When the aqueous [Ir(NH2OH)(H2O)5]³⁺ ion (octahedral, singlet, ligand bound by 1 amine N, protonated at O on N; ligand, in any protonation state: hydroxylamine) is calculated with ωB97M-V/SMD//B3LYP-D4 with no outer waters, the Wiberg bond order from Ir to the ligand's amine N is 0.54, the lowest Wiberg bond order from Ir to water is 0.32 and the highest Wiberg bond order from Ir to water is 0.40.